Relaxed structures from a DFT study of the reaction SiH(NMe2)3 → SiH(NMe2)2* + NMe2* (dissociative adsorption) on bare α-Al2O3(0001)

They can include metastable forms, forms that only their symmetry keeps from distorting, and reference structures, such as a clean host or a free molecule. Many lattices were held, and may come from another functional. Learned potentials proposed many of the starting structures, and made any amorphous part.

A slab (56 Al, 6 C, 19 H, 3 N, 84 O and 1 Si atoms), relaxed in r2SCAN+rVV10 with the first 35 atoms held:
169
Lattice="12.5758 0 0 -6.2879 10.891 0 0 0 25" pbc="T T F"
Al 0.001 0 6
Al 8.085 1.556 6
Al 3.594 3.112 6
Al -0.897 4.668 6
Al 7.187 6.224 6
Al 2.696 7.78 6
Al -1.796 9.335 6
O 11.002 0.59 6.137
O 1.299 1.069 6.137
O 3.871 1.453 6.137
O 6.511 2.146 6.137
O 9.383 2.625 6.137
O -0.621 3.009 6.137
O 2.019 3.702 6.137
O 4.892 4.181 6.137
O 7.464 4.565 6.137
O -2.472 5.258 6.137
O 0.401 5.737 6.137
O 2.972 6.121 6.137
O 5.612 6.814 6.137
O -4.091 7.293 6.137
O -1.519 7.677 6.137
O 1.121 8.369 6.137
O 3.994 8.848 6.137
O 6.565 9.233 6.137
O -3.37 9.925 6.137
O -0.498 10.404 6.137
O 2.074 10.789 6.137
Al 5.391 1.038 7.002
Al 0.899 2.594 7.002
Al 8.984 4.149 7.002
Al 4.492 5.705 7.002
Al 0.001 7.261 7.002
Al -4.491 8.817 7.002
Al 3.594 10.373 7.002
Al 2.696 0.517 7.281
Al 10.777 2.076 7.277
Al 6.291 3.631 7.279
Al 1.799 5.19 7.282
Al -2.696 6.74 7.285
Al 5.388 8.298 7.286
Al 0.902 9.853 7.281
O 4.271 0.059 8.282
O 6.784 0.56 8.265
O 9.6 0.928 8.259
O -0.204 1.619 8.272
O 2.303 2.119 8.282
O 5.097 2.488 8.274
O 7.868 3.179 8.263
O 10.396 3.677 8.275
O 0.615 4.05 8.277
O 3.371 4.725 8.29
O 5.884 5.229 8.28
O 8.695 5.606 8.284
O -1.106 6.296 8.273
O 1.406 6.789 8.286
O 4.205 7.15 8.28
O 6.973 7.838 8.298
O -3.093 8.338 8.291
O -0.288 8.715 8.287
O 2.481 9.392 8.279
O 4.998 9.888 8.279
O -4.782 10.27 8.293
Al 8.092 1.557 9.139
Al 12.563 -0.001 9.181
Al 3.604 3.107 9.186
Al -0.897 4.685 9.172
Al 7.178 6.211 9.196
Al 2.705 7.782 9.188
Al -1.799 9.334 9.186
Al 0.903 2.594 9.525
Al 5.394 1.034 9.564
Al 8.986 4.157 9.6
Al 4.488 5.709 9.574
Al 0.005 7.273 9.574
Al -4.498 8.804 9.583
Al 3.591 10.369 9.603
O 8.355 0.112 10.427
O 11.193 0.48 10.44
O 6.671 2.038 10.443
O 9.199 2.516 10.408
O -2.272 5.156 10.449
O 1.116 1.013 10.502
O 3.896 1.654 10.48
O -0.568 3.207 10.474
O 2.159 3.566 10.508
O 4.695 4.091 10.482
O 7.46 4.784 10.456
O 0.221 5.669 10.48
O 2.993 6.328 10.494
O 5.766 6.69 10.509
O 8.3 7.193 10.52
O -1.496 7.878 10.5
O 1.294 8.265 10.497
O 3.805 8.742 10.47
O 6.577 9.437 10.503
O -3.211 9.797 10.494
O -0.691 10.315 10.479
Al 10.757 2.075 11.431
Al 2.694 0.513 11.496
Al 6.306 3.629 11.464
Al 1.796 5.217 11.498
Al -2.703 6.691 11.516
Al 5.371 8.313 11.509
Al 0.928 9.875 11.465
Al 8.094 1.567 11.679
Al 3.603 3.111 11.778
Al -0.912 4.675 11.752
Al 7.216 6.181 11.798
Al 2.71 7.84 11.787
Al -1.794 9.316 11.765
Al 6.241 10.886 11.773
Al 0.908 2.607 12.346
O -2.028 3.552 12.536
O 6.977 0.468 12.563
Al 5.387 1.033 12.647
O 9.594 1.172 12.553
O -0.408 1.549 12.581
O 2.475 1.996 12.604
O 5.122 2.698 12.622
O 7.676 3.065 12.555
O 0.619 4.266 12.595
O 3.193 4.644 12.613
O 6.066 5.097 12.637
Al 4.495 5.718 12.629
O -1.293 6.188 12.643
O 1.593 6.704 12.632
O 6.784 7.729 12.641
O -2.916 8.2 12.634
O -0.262 8.942 12.633
O 2.32 9.368 12.645
O 5.103 9.813 12.642
O -4.792 10.472 12.621
O -2.2 10.842 12.624
O 8.725 5.691 12.662
Al 0.005 7.272 12.655
O 4.213 7.384 12.652
Al -4.493 8.81 12.652
Al 8.996 4.014 13.075
Al 3.568 10.464 13.109
H 11.655 1.244 14.615
H 0.638 10.608 14.574
H -1.311 3.376 14.968
N 9.138 3.355 14.999
N 9.873 0.163 15.064
H 5.536 0.706 15.086
H -2.055 4.96 15.114
H 5.622 10.459 15.065
C 11.33 0.462 15.303
H 7.074 3.811 15.262
H 8.164 5.209 15.31
C 6.468 0.214 15.426
C -2.125 3.919 15.446
C 8.041 4.167 15.624
Si 8.944 1.628 15.671
H 3.907 9.066 15.675
H 2.207 9.558 15.714
C 3.224 9.884 15.922
N 7.353 1.174 16.056
H -0.139 10.353 16.162
H 11.496 0.744 16.349
H -2.031 3.882 16.537
H 8.083 4.133 16.718
H 9.604 1.865 16.981
H 5.894 2.404 16.993
H 3.33 10.122 16.988
C 6.736 1.748 17.247
H 7.456 2.322 17.834
H 6.354 0.94 17.885

A slab (56 Al, 6 C, 19 H, 3 N, 84 O and 1 Si atoms), relaxed in r2SCAN+rVV10 with the first 35 atoms held:
169
Lattice="12.5758 0 0 -6.2879 10.891 0 0 0 25" pbc="T T F"
Al 0.001 0 6
Al 8.085 1.556 6
Al 3.594 3.112 6
Al -0.897 4.668 6
Al 7.187 6.224 6
Al 2.696 7.78 6
Al -1.796 9.335 6
O 11.002 0.59 6.137
O 1.299 1.069 6.137
O 3.871 1.453 6.137
O 6.511 2.146 6.137
O 9.383 2.625 6.137
O -0.621 3.009 6.137
O 2.019 3.702 6.137
O 4.892 4.181 6.137
O 7.464 4.565 6.137
O -2.472 5.258 6.137
O 0.401 5.737 6.137
O 2.972 6.121 6.137
O 5.612 6.814 6.137
O -4.091 7.293 6.137
O -1.519 7.677 6.137
O 1.121 8.369 6.137
O 3.994 8.848 6.137
O 6.565 9.233 6.137
O -3.37 9.925 6.137
O -0.498 10.404 6.137
O 2.074 10.789 6.137
Al 5.391 1.038 7.002
Al 0.899 2.594 7.002
Al 8.984 4.149 7.002
Al 4.492 5.705 7.002
Al 0.001 7.261 7.002
Al -4.491 8.817 7.002
Al 3.594 10.373 7.002
Al 2.698 0.517 7.278
Al 10.777 2.074 7.278
Al 6.29 3.631 7.283
Al 1.8 5.189 7.277
Al -2.697 6.742 7.281
Al 5.389 8.298 7.283
Al 0.899 9.853 7.282
O 4.272 0.061 8.282
O 6.791 0.549 8.283
O 9.589 0.929 8.279
O -0.208 1.622 8.271
O 2.305 2.118 8.278
O 5.103 2.485 8.278
O 7.879 3.174 8.284
O 10.385 3.668 8.283
O 0.62 4.054 8.266
O 3.379 4.729 8.28
O 5.886 5.228 8.276
O 8.696 5.604 8.277
O -1.109 6.295 8.271
O 1.402 6.787 8.282
O 4.202 7.152 8.273
O 6.969 7.841 8.285
O -3.094 8.34 8.287
O -0.291 8.71 8.281
O 2.473 9.404 8.289
O 4.993 9.897 8.282
O -4.778 10.27 8.28
Al 0.001 0.004 9.162
Al 8.079 1.55 9.17
Al 3.606 3.112 9.178
Al -0.894 4.687 9.153
Al 7.181 6.215 9.181
Al 2.699 7.779 9.175
Al -1.799 9.335 9.18
Al 0.932 2.6 9.549
Al 5.386 1.029 9.591
Al 8.979 4.154 9.605
Al 4.487 5.705 9.573
Al -0.003 7.271 9.576
Al -4.502 8.81 9.577
Al 3.587 10.363 9.611
O 6.689 2.033 10.439
O -0.565 3.247 10.412
O 7.456 4.781 10.444
O -2.279 5.156 10.439
O 3.793 8.727 10.446
O 8.404 0.126 10.537
O 11.161 0.515 10.453
O 1.096 0.992 10.478
O 3.87 1.659 10.477
O 9.217 2.472 10.484
O 2.193 3.589 10.473
O 4.703 4.085 10.478
O 0.214 5.661 10.48
O 2.984 6.321 10.485
O 5.766 6.696 10.486
O 8.289 7.199 10.489
O -1.512 7.875 10.493
O 1.282 8.261 10.483
O 6.562 9.449 10.467
O -3.219 9.807 10.489
O -0.698 10.293 10.467
Al 10.858 2.158 11.284
Al 2.674 0.517 11.475
Al 6.297 3.624 11.455
Al 1.79 5.189 11.476
Al -2.719 6.713 11.493
Al 5.359 8.307 11.468
Al 0.9 9.859 11.481
Al -0.925 4.683 11.736
Al 6.227 10.885 11.74
Al 8.058 1.552 11.76
Al 3.584 3.106 11.758
Al 7.195 6.197 11.77
Al 2.685 7.806 11.756
Al -1.808 9.331 11.76
O 7.68 3.085 12.537
O 10.524 3.511 12.483
O 5.081 9.808 12.543
O 6.903 0.455 12.554
O -0.484 1.535 12.58
O 2.446 2 12.619
O 5.102 2.692 12.625
O 0.593 4.241 12.602
O 3.178 4.632 12.616
O 6.054 5.103 12.617
O 8.712 5.737 12.609
O -1.314 6.179 12.638
O 1.568 6.673 12.615
O 4.195 7.38 12.636
O 6.767 7.744 12.615
O -2.935 8.218 12.624
O -0.29 8.926 12.638
O 2.282 9.322 12.618
O -4.82 10.487 12.616
O -2.227 10.852 12.631
Al 0.86 2.576 12.691
Al 4.478 5.712 12.671
Al -0.013 7.259 12.69
Al -4.512 8.824 12.694
Al 5.347 1.037 12.852
Al 8.991 4.084 13.048
O 9.352 1.098 13.243
Al 3.588 10.207 13.291
H 0.657 10.557 14.607
H 12.05 0.147 14.906
Si 9.302 1.524 14.89
N 9.045 3.519 14.865
H 6.93 3.475 15.034
H 5.85 0.99 15.122
H -1.461 3.918 15.061
H 7.637 5.092 15.121
N 3.78 10.338 15.128
C 6.733 0.353 15.424
C 7.772 4.046 15.424
H -2.514 5.295 15.418
C -2.403 4.21 15.528
H 5.632 9.388 15.531
H 10.544 1.782 15.645
H 2.044 9.229 15.597
C 5.179 10.388 15.561
N 7.866 1.151 15.791
C 3.027 9.452 16.011
H 3.555 8.498 16.141
H 0.082 10.666 16.284
H 7.774 4.013 16.516
H 10.219 3.969 16.597
H 5.255 10.777 16.587
H 2.894 9.898 17.007
C 7.834 1.562 17.183
H 6.947 2.17 17.414
H 8.718 2.153 17.437
H 7.821 0.687 17.85

A slab (56 Al, 6 C, 19 H, 3 N, 84 O and 1 Si atoms), relaxed in r2SCAN+rVV10 with the first 35 atoms held:
169
Lattice="12.5758 0 0 -6.2879 10.891 0 0 0 25" pbc="T T F"
Al 0.001 0 6
Al 8.085 1.556 6
Al 3.594 3.112 6
Al -0.897 4.668 6
Al 7.187 6.224 6
Al 2.696 7.78 6
Al -1.796 9.335 6
O 11.002 0.59 6.137
O 1.299 1.069 6.137
O 3.871 1.453 6.137
O 6.511 2.146 6.137
O 9.383 2.625 6.137
O -0.621 3.009 6.137
O 2.019 3.702 6.137
O 4.892 4.181 6.137
O 7.464 4.565 6.137
O -2.472 5.258 6.137
O 0.401 5.737 6.137
O 2.972 6.121 6.137
O 5.612 6.814 6.137
O -4.091 7.293 6.137
O -1.519 7.677 6.137
O 1.121 8.369 6.137
O 3.994 8.848 6.137
O 6.565 9.233 6.137
O -3.37 9.925 6.137
O -0.498 10.404 6.137
O 2.074 10.789 6.137
Al 5.391 1.038 7.002
Al 0.899 2.594 7.002
Al 8.984 4.149 7.002
Al 4.492 5.705 7.002
Al 0.001 7.261 7.002
Al -4.491 8.817 7.002
Al 3.594 10.373 7.002
Al 2.698 0.517 7.278
Al 10.777 2.073 7.278
Al 6.29 3.631 7.284
Al 1.8 5.189 7.276
Al -2.698 6.743 7.281
Al 5.389 8.298 7.284
Al 0.899 9.853 7.282
O 4.272 0.062 8.281
O 6.79 0.55 8.284
O 9.589 0.93 8.278
O -0.207 1.623 8.27
O 2.307 2.119 8.279
O 5.105 2.485 8.279
O 7.879 3.172 8.288
O 10.384 3.667 8.285
O 0.621 4.054 8.266
O 3.38 4.728 8.28
O 5.888 5.226 8.277
O 8.695 5.602 8.278
O -1.111 6.295 8.271
O 1.4 6.786 8.28
O 4.202 7.15 8.271
O 6.969 7.841 8.283
O -3.095 8.339 8.285
O -0.293 8.711 8.28
O 2.472 9.404 8.287
O 4.992 9.898 8.28
O -4.778 10.271 8.279
Al 0 0.004 9.163
Al 8.08 1.546 9.171
Al 3.608 3.114 9.177
Al -0.893 4.687 9.151
Al 7.181 6.216 9.18
Al 2.698 7.778 9.173
Al -1.802 9.335 9.178
Al 0.934 2.601 9.548
Al 5.387 1.028 9.588
Al 8.978 4.153 9.602
Al 4.487 5.706 9.577
Al -0.004 7.272 9.575
Al -4.505 8.811 9.578
Al 3.587 10.361 9.614
O 11.163 0.517 10.445
O 6.69 2.032 10.448
O -0.565 3.25 10.41
O -2.283 5.153 10.444
O 3.794 8.724 10.44
O 8.4 0.126 10.531
O 1.096 0.995 10.478
O 3.875 1.658 10.48
O 9.217 2.47 10.492
O 2.195 3.591 10.474
O 4.705 4.083 10.478
O 7.459 4.775 10.454
O 0.212 5.66 10.48
O 2.978 6.321 10.477
O 5.771 6.696 10.484
O 8.288 7.196 10.483
O -1.516 7.874 10.491
O 1.279 8.26 10.477
O 6.559 9.451 10.465
O -3.219 9.808 10.483
O -0.698 10.294 10.47
Al 10.865 2.154 11.275
Al 2.667 0.516 11.471
Al 6.3 3.622 11.46
Al 1.792 5.191 11.474
Al -2.72 6.718 11.487
Al 5.355 8.315 11.47
Al 0.905 9.852 11.485
Al -0.922 4.683 11.733
Al 6.217 10.886 11.746
Al 8.063 1.534 11.761
Al 3.586 3.111 11.757
Al 7.187 6.206 11.765
Al 2.684 7.806 11.75
Al -1.812 9.328 11.757
O 10.523 3.506 12.485
O 5.072 9.815 12.54
O 6.899 0.451 12.559
O -0.486 1.541 12.575
O 2.45 2.002 12.616
O 5.104 2.695 12.628
O 7.692 3.069 12.559
O 0.593 4.239 12.603
O 3.182 4.636 12.618
O 6.058 5.103 12.624
O 8.706 5.752 12.611
O -1.317 6.177 12.639
O 1.567 6.671 12.612
O 4.195 7.377 12.627
O 6.765 7.748 12.614
O -2.943 8.219 12.622
O -0.295 8.922 12.637
O 2.282 9.321 12.605
O -4.823 10.49 12.615
O -2.237 10.847 12.628
Al 0.863 2.573 12.691
Al 4.482 5.713 12.708
Al -0.013 7.257 12.698
Al -4.518 8.828 12.717
Al 5.338 1.033 12.805
Al 8.993 4.105 13.017
O 9.347 1.048 13.279
Al 3.597 10.119 13.387
H 0.738 10.551 14.605
Si 9.258 1.667 14.825
N 9.088 3.549 14.858
H 6.972 3.561 15.029
H -1.402 3.886 15.01
H 5.898 0.895 15.239
H 7.741 5.146 15.211
N 3.788 9.855 15.164
H 5.767 10.557 15.159
H -2.41 5.289 15.394
H 1.986 8.804 15.376
C 6.821 0.302 15.458
H 10.552 1.595 15.522
C 7.829 4.081 15.455
C -2.321 4.203 15.503
N 7.937 1.152 15.784
C 5.09 9.962 15.78
C 2.907 9.008 15.929
H 5.557 8.97 15.924
H 3.376 8.033 16.151
H 0.276 10.562 16.317
H 7.832 3.974 16.541
H -2.267 3.954 16.569
H 5.041 10.445 16.772
H 2.629 9.455 16.9
C 8.002 1.49 17.196
H 8.885 2.1 17.413
H 7.117 2.053 17.526
H 8.077 0.583 17.811

A slab (56 Al, 6 C, 19 H, 3 N, 84 O and 1 Si atoms), relaxed in r2SCAN+rVV10 with the first 35 atoms held:
169
Lattice="12.5758 0 0 -6.2879 10.891 0 0 0 25" pbc="T T F"
Al 0.001 0 6
Al 8.085 1.556 6
Al 3.594 3.112 6
Al -0.897 4.668 6
Al 7.187 6.224 6
Al 2.696 7.78 6
Al -1.796 9.335 6
O 11.002 0.59 6.137
O 1.299 1.069 6.137
O 3.871 1.453 6.137
O 6.511 2.146 6.137
O 9.383 2.625 6.137
O -0.621 3.009 6.137
O 2.019 3.702 6.137
O 4.892 4.181 6.137
O 7.464 4.565 6.137
O -2.472 5.258 6.137
O 0.401 5.737 6.137
O 2.972 6.121 6.137
O 5.612 6.814 6.137
O -4.091 7.293 6.137
O -1.519 7.677 6.137
O 1.121 8.369 6.137
O 3.994 8.848 6.137
O 6.565 9.233 6.137
O -3.37 9.925 6.137
O -0.498 10.404 6.137
O 2.074 10.789 6.137
Al 5.391 1.038 7.002
Al 0.899 2.594 7.002
Al 8.984 4.149 7.002
Al 4.492 5.705 7.002
Al 0.001 7.261 7.002
Al -4.491 8.817 7.002
Al 3.594 10.373 7.002
Al 2.697 0.516 7.281
Al 10.776 2.075 7.277
Al 6.291 3.631 7.279
Al 1.8 5.19 7.28
Al -2.696 6.741 7.285
Al 5.388 8.298 7.286
Al 0.902 9.854 7.282
O 4.272 0.058 8.282
O 6.784 0.56 8.268
O 9.599 0.927 8.261
O -0.204 1.617 8.272
O 2.301 2.12 8.279
O 5.101 2.488 8.274
O 7.868 3.181 8.263
O 10.397 3.676 8.275
O 0.614 4.051 8.275
O 3.37 4.723 8.289
O 5.885 5.229 8.281
O 8.695 5.606 8.285
O -1.105 6.297 8.272
O 1.406 6.788 8.285
O 4.204 7.149 8.279
O 6.973 7.839 8.299
O -3.093 8.339 8.293
O -0.287 8.714 8.286
O 2.48 9.393 8.28
O 4.997 9.887 8.278
O -4.781 10.273 8.296
Al 8.09 1.558 9.144
Al 3.606 3.103 9.182
Al -0.897 4.688 9.168
Al 7.179 6.212 9.197
Al 2.705 7.781 9.188
Al -1.795 9.336 9.187
Al 6.271 10.888 9.182
Al 0.904 2.594 9.516
Al 5.393 1.033 9.577
Al 8.987 4.156 9.601
Al 4.488 5.708 9.573
Al 0.006 7.274 9.574
Al -4.495 8.807 9.584
Al 3.586 10.368 9.604
O 8.352 0.112 10.437
O 11.19 0.48 10.441
O 6.68 2.039 10.448
O 9.194 2.515 10.409
O -2.269 5.161 10.442
O 1.112 1.026 10.517
O 3.883 1.657 10.464
O -0.561 3.201 10.474
O 2.153 3.566 10.509
O 4.695 4.091 10.476
O 7.463 4.782 10.461
O 0.222 5.669 10.478
O 2.994 6.325 10.495
O 5.768 6.688 10.51
O 8.301 7.193 10.521
O -1.495 7.877 10.501
O 1.293 8.262 10.497
O 3.807 8.738 10.464
O 6.58 9.441 10.5
O -3.209 9.8 10.5
O -0.69 10.311 10.482
Al 10.754 2.073 11.427
Al 2.702 0.515 11.501
Al 6.305 3.626 11.456
Al 1.797 5.213 11.503
Al -2.701 6.693 11.515
Al 5.371 8.312 11.506
Al 0.926 9.875 11.481
Al 8.087 1.564 11.689
Al -0.906 4.677 11.741
Al 3.601 3.105 11.768
Al 7.216 6.18 11.802
Al 2.711 7.835 11.782
Al -1.79 9.321 11.767
Al 6.242 10.887 11.78
Al 0.904 2.597 12.296
O -2.037 3.559 12.5
O 6.982 0.462 12.602
O 9.591 1.181 12.558
O -0.416 1.547 12.597
O 2.474 1.997 12.601
O 5.122 2.685 12.592
O 7.68 3.07 12.579
O 0.618 4.256 12.589
O 3.197 4.637 12.611
O 6.066 5.09 12.639
Al 4.495 5.715 12.624
O -1.291 6.183 12.644
O 1.593 6.699 12.632
Al 0.006 7.269 12.647
O 6.784 7.73 12.639
O -2.913 8.202 12.634
O -0.263 8.937 12.635
O 2.327 9.363 12.631
O 5.103 9.809 12.629
O -4.789 10.472 12.623
O -2.195 10.844 12.635
O 8.726 5.696 12.669
O 4.214 7.381 12.651
Al -4.491 8.809 12.652
Al 5.395 1.025 12.751
Al 9.008 4.025 13.082
Al 3.569 10.465 13.09
H 6.594 2.465 14.339
H 11.842 0.877 14.729
H -1.162 2.979 14.655
H 5.611 1.056 14.936
H -1.577 4.662 14.92
N 9.884 0.099 15.037
N 9.342 3.326 15.006
C 6.271 1.909 15.22
H 5.497 10.071 15.186
C -1.783 3.642 15.255
C 11.343 0.159 15.382
H 3.498 8.922 15.445
H 1.933 9.749 15.509
Si 9.046 1.632 15.648
H 7.471 4.176 15.594
H 8.861 5.273 15.657
H 5.632 2.563 15.83
C 2.989 9.835 15.769
C 8.526 4.251 15.858
N 7.395 1.42 15.978
H -1.554 3.552 16.323
H 11.479 0.422 16.437
H 8.655 4.041 16.927
H 3.113 9.938 16.854
H 9.706 1.713 16.978
H 0.166 10.693 16.976
C 6.984 0.738 17.198
H 7.842 0.504 17.83
H 6.306 1.382 17.774

A slab (56 Al, 6 C, 19 H, 3 N, 84 O and 1 Si atoms), relaxed in r2SCAN+rVV10 with the first 35 atoms held:
169
Lattice="12.5758 0 0 -6.2879 10.891 0 0 0 25" pbc="T T F"
Al 0.001 0 6
Al 8.085 1.556 6
Al 3.594 3.112 6
Al -0.897 4.668 6
Al 7.187 6.224 6
Al 2.696 7.78 6
Al -1.796 9.335 6
O 11.002 0.59 6.137
O 1.299 1.069 6.137
O 3.871 1.453 6.137
O 6.511 2.146 6.137
O 9.383 2.625 6.137
O -0.621 3.009 6.137
O 2.019 3.702 6.137
O 4.892 4.181 6.137
O 7.464 4.565 6.137
O -2.472 5.258 6.137
O 0.401 5.737 6.137
O 2.972 6.121 6.137
O 5.612 6.814 6.137
O -4.091 7.293 6.137
O -1.519 7.677 6.137
O 1.121 8.369 6.137
O 3.994 8.848 6.137
O 6.565 9.233 6.137
O -3.37 9.925 6.137
O -0.498 10.404 6.137
O 2.074 10.789 6.137
Al 5.391 1.038 7.002
Al 0.899 2.594 7.002
Al 8.984 4.149 7.002
Al 4.492 5.705 7.002
Al 0.001 7.261 7.002
Al -4.491 8.817 7.002
Al 3.594 10.373 7.002
Al 2.695 0.522 7.285
Al 10.782 2.076 7.279
Al 6.29 3.632 7.285
Al 1.798 5.183 7.279
Al -2.697 6.74 7.28
Al 5.392 8.296 7.282
Al 0.899 9.857 7.281
O 4.274 0.068 8.289
O 6.789 0.563 8.287
O 9.591 0.923 8.272
O -0.213 1.612 8.272
O 2.303 2.117 8.282
O 5.099 2.491 8.295
O 7.863 3.174 8.279
O 10.376 3.671 8.261
O 0.616 4.052 8.27
O 3.384 4.737 8.278
O 5.89 5.23 8.278
O 8.695 5.603 8.279
O -1.109 6.291 8.267
O 1.405 6.792 8.276
O 4.208 7.16 8.283
O 6.977 7.836 8.285
O -3.08 8.339 8.293
O -0.29 8.718 8.285
O 2.477 9.39 8.287
O 4.997 9.889 8.278
O -4.772 10.257 8.277
Al -0.907 4.659 9.148
Al 8.09 1.56 9.176
Al 3.587 3.125 9.193
Al 7.187 6.213 9.185
Al 2.702 7.77 9.186
Al -1.795 9.349 9.193
Al -6.277 10.888 9.169
Al -0.002 7.262 9.534
Al 5.383 1.053 9.584
Al 0.906 2.591 9.602
Al 8.979 4.15 9.604
Al 4.5 5.701 9.574
Al -4.482 8.807 9.575
Al 3.589 10.368 9.555
O 9.197 2.515 10.444
O -0.625 3.226 10.412
O -2.283 5.149 10.442
O 8.379 0.094 10.481
O 11.166 0.455 10.462
O 1.114 0.95 10.451
O 3.875 1.665 10.514
O 6.68 2.039 10.498
O 2.215 3.599 10.451
O 4.71 4.105 10.507
O 7.462 4.779 10.464
O 0.221 5.68 10.465
O 2.997 6.331 10.476
O 5.783 6.691 10.49
O 8.31 7.195 10.494
O -1.474 7.87 10.51
O 1.263 8.239 10.502
O 3.802 8.767 10.49
O 6.593 9.422 10.484
O -3.202 9.8 10.501
O -0.694 10.332 10.487
Al 10.793 2.082 11.424
Al 2.659 0.555 11.515
Al 6.311 3.638 11.507
Al 1.8 5.171 11.467
Al -2.697 6.702 11.491
Al 5.409 8.283 11.484
Al 0.894 9.876 11.495
Al 0.011 0.009 11.743
Al -0.897 4.651 11.7
Al 8.099 1.596 11.759
Al 3.55 3.108 11.792
Al 7.223 6.184 11.775
Al 2.701 7.771 11.778
Al -1.812 9.351 11.782
Al 0.002 7.276 12.396
O 0.624 4.246 12.523
O 6.976 0.474 12.624
O 9.618 1.141 12.581
O -0.403 1.524 12.556
O 5.101 2.709 12.642
O 7.741 3.112 12.64
O -1.978 3.534 12.581
O 3.185 4.643 12.642
O 8.737 5.747 12.626
O -1.281 6.174 12.594
O 1.572 6.661 12.602
O 4.226 7.363 12.62
O 6.8 7.719 12.626
O -2.912 8.208 12.631
O -0.28 8.939 12.61
O 2.291 9.304 12.612
O 5.187 9.776 12.608
Al 3.603 10.364 12.557
O -4.775 10.476 12.637
O -2.218 10.881 12.64
Al 5.388 1.046 12.686
O 2.376 2.046 12.658
O 6.086 5.107 12.651
Al 4.504 5.697 12.652
Al -4.49 8.81 12.652
Al 0.789 2.639 13.067
Al 9.064 4.123 13.095
H 10.444 1.548 14.623
H -1.775 5.813 14.7
H 0.307 5.065 14.898
N 0.127 2.954 14.964
N 9.64 4.065 15.037
H 1.812 4.22 15.188
H -3.415 6.113 15.234
H 0.327 0.864 15.329
Si 10.9 2.743 15.312
H 1.844 1.773 15.358
C 0.745 4.226 15.434
C -2.549 5.465 15.386
H 7.591 4.326 15.47
H 8.149 2.652 15.601
C 0.789 1.8 15.655
C 8.417 3.691 15.809
H -2.228 5.538 16.43
H 0.632 4.343 16.518
H 10.287 0.38 16.592
H 0.719 1.888 16.743
H 8.567 3.823 16.884
N 10.796 2.381 16.991
C 10.521 1.028 17.438
H -1.279 4.282 17.755
H 11.383 0.595 17.97
H 9.663 1.01 18.127
C -1.48 3.265 18.097
H -0.598 2.924 18.663
H 10.256 3.312 18.806
